Simulation summary

| compound | case | functional | shortest Ni-Rh distance [Å] | Bader charge of the Ni solute [e] | expansion normal to the boundary, relative to the clean one [Å] |
|---|---|---|---|---|---|
| Ni at the (221)[1-10] Σ9 STGB of fcc Rh | Rh-site substitution, solute areal density 1.15 nm⁻² | r2SCAN | 2.59 | 0.24 | -0.02 |